Relaxed structures from a DFT study of Mn on In's site at the In core of the Lomer edge dislocation in InP (F-43m)

They can include metastable forms and reference structures, such as a clean host or a free molecule. Learned potentials proposed many of the starting structures, and made any amorphous part.

The defect in the dipole's cell (In279MnP280, charge +3, net moment 1 μB), relaxed in r2SCAN:
560
Lattice="20.6708 -20.9767 -2.0937 20.6722 20.9767 2.0832 0 0 16.707" pbc="T T T"
P 11.022 -5.429 -0.076
In 20.706 -18.76 -0.005
P 22.868 -17.259 -0.009
P 18.731 -17.208 -0.007
In 21.263 -12.773 -0.007
In 25.401 -12.802 -0.008
In 17.208 -12.649 -0.006
In 13.134 -12.464 -0.004
P 23.347 -11.264 -0.008
P 27.552 -11.341 -0.008
P 19.279 -11.201 -0.006
P 11.022 -11.109 -0.003
P 15.225 -11.098 -0.007
In 8.963 -6.911 -0.019
In 13.082 -6.911 -0.02
In 17.193 -6.837 -0.006
In 21.196 -6.739 -0.008
In 25.352 -6.73 -0.008
In 29.58 -6.644 -0.008
In 33.807 -6.644 -0.008
P 6.95 -5.431 0.008
P 15.094 -5.43 0.006
P 19.107 -5.217 -0.008
P 23.223 -5.218 -0.008
P 27.408 -5.17 -0.007
P 35.98 -5.171 -0.009
P 31.694 -5.056 -0.008
In 9.598 -1.335 0.021
In 12.446 -1.333 0.022
In 1.576 -0.763 0.002
In 5.733 -0.834 0.013
In 16.312 -0.833 0.01
In 20.468 -0.762 -0.003
In 24.68 -0.734 -0.006
In 38.707 -0.734 -0.01
In 28.966 -0.649 -0.008
In 34.422 -0.649 -0.009
P 20.229 -20.201 2.084
In 23.126 -15.781 2.08
In 19.004 -15.743 2.082
P 25.289 -14.319 2.076
P 21.112 -14.249 2.081
P 17.116 -14.08 2.082
In 19.297 -9.756 2.082
In 23.365 -9.761 2.081
In 27.548 -9.789 2.081
In 11.022 -9.711 2.082
In 15.212 -9.687 2.07
P 8.943 -8.309 2.07
P 13.101 -8.309 2.07
P 25.447 -8.251 2.08
P 17.264 -8.25 2.082
P 21.309 -8.218 2.08
P 29.619 -8.2 2.08
In 11.023 -4.185 2.134
In 7.028 -4.018 2.1
In 15.015 -4.018 2.098
In 18.907 -3.765 2.088
In 23.017 -3.737 2.084
In 27.261 -3.659 2.082
In 36.126 -3.66 2.08
In 31.694 -3.507 2.081
P 9.092 -2.613 2.124
P 12.952 -2.611 2.124
P 5.254 -2.265 2.093
P 16.789 -2.265 2.09
P 20.876 -2.213 2.084
P 25.042 -2.203 2.082
P 38.345 -2.203 2.079
P 29.362 -2.114 2.081
P 34.025 -2.114 2.08
In 8.537 2.007 2.093
In 13.508 2.008 2.092
In 4.221 2.188 2.091
In 17.824 2.189 2.087
In 22.01 2.217 2.083
In 26.102 2.248 2.082
In 37.287 2.249 2.078
In 29.918 2.754 2.08
In 33.471 2.754 2.08
P 11.022 3.221 2.086
P 6.485 3.594 2.075
P 15.56 3.595 2.073
P 19.847 3.717 2.081
P 23.985 3.768 2.081
P 27.81 4.068 2.081
P 35.578 4.068 2.079
P 31.694 4.469 2.081
In 8.946 8.028 2.088
In 13.099 8.028 2.087
In 17.315 8.175 2.083
In 21.453 8.203 2.082
In 25.508 8.327 2.08
In 29.583 8.513 2.08
P 11.023 9.618 2.086
P 15.164 9.635 2.084
P 19.369 9.712 2.083
P 23.437 9.776 2.081
P 27.491 9.878 2.078
In 25.524 14.14 2.08
In 17.365 14.246 2.084
In 21.52 14.238 2.081
P 19.493 15.758 2.082
P 23.609 15.759 2.08
In 20.7 -18.755 4.173
P 22.859 -17.253 4.171
P 18.726 -17.203 4.173
In 21.264 -12.774 4.17
In 25.403 -12.808 4.169
In 17.206 -12.645 4.166
In 13.134 -12.456 4.171
P 23.351 -11.267 4.169
P 27.553 -11.344 4.169
P 19.28 -11.2 4.17
P 11.022 -11.101 4.172
P 15.225 -11.09 4.16
In 8.933 -6.941 4.181
In 13.111 -6.941 4.18
In 17.202 -6.836 4.173
In 21.21 -6.744 4.171
In 25.36 -6.733 4.17
In 29.583 -6.645 4.169
In 33.804 -6.645 4.168
P 11.022 -5.582 4.199
P 6.932 -5.438 4.178
P 15.111 -5.438 4.176
P 19.128 -5.227 4.173
P 23.236 -5.222 4.17
P 27.414 -5.172 4.169
P 35.973 -5.172 4.168
P 31.694 -5.056 4.168
In 9.647 -1.218 4.207
In 12.397 -1.217 4.208
In 1.561 -0.76 4.179
In 5.714 -0.833 4.186
In 16.329 -0.832 4.183
In 20.483 -0.76 4.174
In 24.689 -0.733 4.171
In 38.699 -0.733 4.168
In 28.969 -0.647 4.17
In 34.419 -0.647 4.168
P 7.941 0.617 4.177
P 14.103 0.618 4.176
P 3.752 0.746 4.177
P 18.292 0.746 4.173
P 22.486 0.775 4.172
P 26.7 0.831 4.171
P 36.688 0.831 4.167
P 30.578 1.377 4.17
P 32.811 1.377 4.17
In 11.022 4.829 4.179
In 6.666 5.103 4.168
In 15.379 5.103 4.167
In 19.59 5.196 4.17
In 23.713 5.233 4.169
In 27.696 5.5 4.168
In 35.693 5.5 4.167
In 31.694 5.818 4.169
P 8.922 6.452 4.173
P 13.123 6.452 4.172
P 17.427 6.657 4.168
P 21.605 6.727 4.17
P 25.601 6.896 4.167
P 29.589 7.13 4.169
P 33.799 7.13 4.168
In 11.023 11.182 4.175
In 15.169 11.187 4.173
In 19.351 11.215 4.171
In 23.419 11.22 4.168
In 27.504 11.289 4.155
P 17.27 12.725 4.171
P 25.452 12.727 4.168
P 13.097 12.777 4.173
P 21.407 12.759 4.169
In 19.699 17.24 4.174
In 23.809 17.212 4.176
P 21.839 18.763 4.173
P 27.491 9.887 6.245
P 20.229 -20.202 6.26
In 23.125 -15.78 6.261
In 18.999 -15.735 6.261
P 25.288 -14.318 6.263
P 21.11 -14.246 6.261
P 17.111 -14.069 6.262
In 19.303 -9.757 6.26
In 23.371 -9.764 6.258
In 27.55 -9.79 6.257
In 11.022 -9.707 6.262
In 15.232 -9.711 6.261
P 8.915 -8.346 6.261
P 13.129 -8.346 6.261
P 17.272 -8.254 6.26
P 25.451 -8.253 6.258
P 21.317 -8.221 6.259
P 29.621 -8.2 6.257
In 11.022 -4.143 6.264
In 7.039 -4.017 6.263
In 15.005 -4.017 6.261
In 18.913 -3.763 6.26
In 23.023 -3.738 6.259
In 27.265 -3.66 6.258
In 36.123 -3.66 6.256
In 31.694 -3.507 6.257
P 9.073 -2.602 6.266
P 12.971 -2.602 6.266
P 5.248 -2.276 6.264
P 16.796 -2.276 6.261
P 20.885 -2.215 6.26
P 25.047 -2.203 6.259
P 38.34 -2.203 6.255
P 29.364 -2.114 6.258
P 34.023 -2.114 6.256
In 8.515 2.03 6.263
In 13.53 2.03 6.262
In 4.21 2.194 6.265
In 17.834 2.194 6.261
In 22.016 2.221 6.26
In 26.105 2.251 6.259
In 37.284 2.252 6.256
In 29.918 2.757 6.258
In 33.47 2.758 6.258
P 11.022 3.22 6.263
P 6.466 3.613 6.263
P 15.578 3.613 6.262
P 19.856 3.724 6.261
P 23.99 3.774 6.261
P 27.811 4.073 6.259
P 35.577 4.073 6.258
P 31.694 4.472 6.259
In 8.945 8.024 6.262
In 13.1 8.024 6.261
In 17.313 8.168 6.26
In 21.453 8.203 6.259
In 25.51 8.332 6.251
In 29.582 8.52 6.255
P 11.023 9.614 6.262
P 15.163 9.633 6.261
P 19.366 9.709 6.259
P 23.436 9.777 6.257
In 25.514 14.141 6.26
In 17.356 14.243 6.261
In 21.506 14.232 6.26
P 23.587 15.75 6.261
P 19.48 15.754 6.26
In 20.705 -18.758 8.347
P 18.73 -17.205 8.348
In 21.263 -12.771 8.349
In 25.401 -12.801 8.348
P 23.348 -11.263 8.349
P 27.553 -11.341 8.347
In 8.932 -6.943 8.343
In 13.112 -6.943 8.343
In 17.202 -6.836 8.348
In 21.21 -6.744 8.347
In 25.36 -6.733 8.346
In 29.583 -6.645 8.345
In 33.804 -6.645 8.345
P 11.022 -5.587 8.325
P 6.933 -5.438 8.348
P 15.111 -5.439 8.346
P 19.128 -5.227 8.347
P 23.237 -5.223 8.347
P 27.414 -5.172 8.346
P 35.973 -5.172 8.344
P 31.694 -5.056 8.345
In 9.65 -1.208 8.318
In 12.394 -1.209 8.319
In 5.713 -0.833 8.342
In 16.331 -0.833 8.339
In 20.484 -0.76 8.346
In 24.689 -0.733 8.347
In 38.698 -0.733 8.343
In 28.969 -0.648 8.346
In 34.419 -0.647 8.345
P 7.937 0.62 8.35
P 14.107 0.619 8.349
P 18.293 0.746 8.348
P 22.486 0.775 8.348
P 26.7 0.831 8.347
P 36.687 0.831 8.344
P 30.578 1.376 8.345
P 32.811 1.377 8.345
In 11.022 4.83 8.346
In 23.717 5.241 8.348
In 27.696 5.505 8.346
In 35.692 5.505 8.345
In 31.694 5.825 8.345
P 21.606 6.73 8.35
P 25.605 6.908 8.347
P 29.589 7.138 8.346
P 33.799 7.138 8.345
In 11.023 11.181 8.349
In 15.166 11.186 8.349
In 19.346 11.213 8.348
In 23.413 11.22 8.347
In 27.484 11.266 8.346
P 17.265 12.723 8.349
P 25.444 12.722 8.347
P 13.095 12.776 8.35
P 21.399 12.755 8.348
In 19.693 17.239 8.349
In 23.803 17.213 8.348
P 21.831 18.762 8.348
P 22.868 -17.258 8.35
In 17.205 -12.643 8.356
In 13.134 -12.456 8.352
P 19.279 -11.198 8.351
P 11.022 -11.101 8.352
P 15.224 -11.089 8.362
In 1.56 -0.76 8.351
P 3.751 0.746 8.352
In 6.665 5.104 8.358
In 15.379 5.104 8.356
In 19.591 5.197 8.35
P 8.921 6.453 8.353
P 13.123 6.453 8.352
P 17.428 6.658 8.354
P 20.243 -20.205 10.437
In 23.128 -15.779 10.436
In 19.004 -15.742 10.438
P 25.289 -14.316 10.437
P 21.112 -14.248 10.437
P 17.116 -14.08 10.44
In 19.297 -9.755 10.439
In 23.364 -9.758 10.437
In 27.548 -9.787 10.435
In 11.022 -9.712 10.442
P 25.447 -8.251 10.437
P 17.264 -8.25 10.44
P 21.308 -8.216 10.44
P 29.619 -8.198 10.435
In 11.022 -4.189 10.388
In 7.029 -4.019 10.427
In 15.015 -4.019 10.425
In 18.907 -3.765 10.432
In 23.017 -3.737 10.434
In 27.261 -3.66 10.434
In 36.126 -3.66 10.432
In 31.694 -3.507 10.433
P 9.093 -2.614 10.397
P 12.951 -2.615 10.397
P 5.255 -2.266 10.435
P 16.789 -2.266 10.432
P 20.876 -2.214 10.435
P 25.042 -2.203 10.435
P 38.345 -2.203 10.432
P 29.362 -2.115 10.434
P 34.025 -2.115 10.433
In 8.537 2.009 10.432
In 13.507 2.009 10.431
In 4.22 2.189 10.437
In 17.824 2.189 10.434
In 22.011 2.219 10.435
In 26.102 2.25 10.435
In 37.286 2.251 10.432
In 29.918 2.757 10.433
In 33.47 2.757 10.433
P 11.022 3.222 10.438
P 19.848 3.719 10.44
P 23.986 3.771 10.436
P 27.81 4.071 10.433
P 35.578 4.071 10.432
P 31.694 4.472 10.432
In 8.946 8.028 10.438
In 13.099 8.028 10.437
In 17.315 8.175 10.439
In 21.453 8.205 10.438
In 25.51 8.333 10.441
In 29.582 8.521 10.437
P 11.023 9.618 10.439
P 15.163 9.636 10.439
P 19.368 9.713 10.44
P 23.437 9.778 10.438
P 27.491 9.887 10.447
In 25.514 14.141 10.434
In 17.357 14.243 10.438
In 21.506 14.232 10.436
P 23.588 15.75 10.435
P 19.48 15.754 10.437
In 15.212 -9.687 10.452
P 8.942 -8.311 10.454
P 13.101 -8.31 10.454
P 6.485 3.596 10.452
P 15.56 3.595 10.451
In 20.709 -18.758 12.525
P 22.87 -17.258 12.524
P 18.733 -17.208 12.525
In 21.264 -12.773 12.525
In 25.401 -12.8 12.524
In 17.208 -12.649 12.527
In 13.133 -12.464 12.527
P 23.347 -11.263 12.524
P 27.553 -11.34 12.524
P 19.279 -11.201 12.526
P 11.022 -11.109 12.527
P 15.225 -11.099 12.529
In 8.961 -6.913 12.543
In 13.081 -6.911 12.543
In 17.193 -6.837 12.528
In 21.196 -6.738 12.528
In 25.352 -6.73 12.525
In 29.58 -6.643 12.523
In 33.807 -6.643 12.522
P 6.949 -5.432 12.519
P 15.094 -5.432 12.517
P 19.107 -5.217 12.528
P 23.223 -5.218 12.526
P 27.408 -5.17 12.523
P 35.98 -5.171 12.522
P 31.694 -5.056 12.522
In 9.589 -1.346 12.506
In 12.456 -1.346 12.506
In 1.576 -0.762 12.527
In 5.733 -0.834 12.514
In 16.311 -0.834 12.511
In 20.468 -0.762 12.522
In 24.68 -0.733 12.523
In 38.707 -0.733 12.52
In 28.966 -0.648 12.523
In 34.422 -0.648 12.521
P 7.997 0.583 12.546
P 14.048 0.583 12.545
P 3.773 0.743 12.533
P 18.271 0.743 12.529
P 22.473 0.772 12.525
P 26.694 0.828 12.524
P 36.694 0.829 12.52
P 30.577 1.375 12.521
P 32.811 1.376 12.521
In 11.022 4.838 12.521
In 6.667 5.111 12.53
In 15.378 5.111 12.528
In 19.588 5.198 12.526
In 23.712 5.234 12.525
In 27.695 5.5 12.523
In 35.693 5.5 12.522
In 31.694 5.819 12.522
P 8.922 6.458 12.528
P 13.122 6.457 12.527
P 17.427 6.661 12.528
P 21.604 6.728 12.526
P 25.6 6.896 12.525
P 29.589 7.13 12.522
P 33.799 7.131 12.521
In 11.023 11.184 12.527
In 15.168 11.189 12.527
In 19.352 11.218 12.528
In 23.419 11.221 12.526
In 27.503 11.288 12.537
P 17.27 12.726 12.528
P 25.452 12.727 12.526
P 13.097 12.778 12.528
P 21.408 12.76 12.528
In 19.7 17.24 12.524
In 23.81 17.211 12.52
P 21.84 18.763 12.524
P 11.02 -5.431 12.601
P 20.242 -20.207 14.612
In 23.128 -15.78 14.613
In 19.004 -15.742 14.613
P 25.289 -14.316 14.61
P 21.112 -14.249 14.612
P 17.115 -14.081 14.614
In 19.297 -9.757 14.614
In 23.364 -9.759 14.612
In 27.548 -9.787 14.612
In 11.022 -9.719 14.616
In 15.218 -9.7 14.615
P 8.935 -8.325 14.616
P 13.108 -8.324 14.615
P 17.263 -8.252 14.615
P 25.445 -8.251 14.612
P 21.307 -8.217 14.613
P 29.619 -8.198 14.611
Mn 11.023 -4.37 14.615
In 7.145 -4.062 14.617
In 14.9 -4.061 14.614
In 18.827 -3.761 14.614
In 22.982 -3.734 14.613
In 27.248 -3.659 14.611
In 36.139 -3.659 14.61
In 31.694 -3.508 14.611
P 9.403 -2.822 14.618
P 12.642 -2.82 14.62
P 5.39 -2.277 14.617
P 16.655 -2.277 14.614
P 20.816 -2.22 14.613
P 25.018 -2.206 14.612
P 38.369 -2.206 14.609
P 29.355 -2.116 14.611
P 34.032 -2.117 14.609
In 8.546 2.03 14.618
In 13.499 2.031 14.616
In 4.226 2.195 14.618
In 17.819 2.195 14.614
In 22.007 2.218 14.613
In 26.1 2.249 14.612
In 37.288 2.249 14.609
In 29.918 2.754 14.61
In 33.471 2.754 14.61
P 11.022 3.236 14.616
P 6.487 3.601 14.617
P 15.557 3.601 14.615
P 19.845 3.719 14.613
P 23.983 3.768 14.613
P 27.81 4.068 14.61
P 35.578 4.068 14.609
P 31.694 4.469 14.61
In 8.947 8.03 14.617
In 13.098 8.03 14.616
In 17.315 8.176 14.615
In 21.452 8.204 14.614
In 25.508 8.327 14.613
In 29.583 8.513 14.612
P 11.023 9.62 14.616
P 15.163 9.636 14.616
P 19.369 9.713 14.615
P 23.437 9.776 14.613
P 27.491 9.878 14.614
In 25.523 14.139 14.614
In 17.365 14.246 14.616
In 21.52 14.238 14.616
P 19.493 15.758 14.615
P 23.609 15.759 14.616
P 7.992 0.583 16.687
P 14.053 0.584 16.686
P 3.772 0.743 16.702
P 18.272 0.743 16.699
P 22.473 0.77 16.7
P 26.694 0.827 16.7
P 36.694 0.828 16.696
P 30.577 1.374 16.699
P 32.811 1.375 16.698
In 11.022 4.838 16.712
In 6.668 5.111 16.704
In 15.377 5.11 16.703
In 19.588 5.197 16.702
In 23.712 5.234 16.701
In 27.695 5.498 16.699
In 35.694 5.498 16.698
In 31.694 5.816 16.699
P 8.922 6.457 16.705
P 13.122 6.457 16.704
P 17.427 6.66 16.701
P 21.604 6.727 16.701
P 25.601 6.896 16.7
P 29.589 7.127 16.699
P 33.799 7.128 16.698
In 11.023 11.184 16.705
In 15.169 11.189 16.704
In 19.352 11.217 16.703
In 23.419 11.219 16.701
In 27.498 11.276 16.7
P 17.271 12.726 16.703
P 25.453 12.725 16.701
P 13.097 12.778 16.704
P 21.409 12.759 16.702
In 19.734 17.242 16.702
In 23.889 17.216 16.701
P 21.9 18.756 16.701
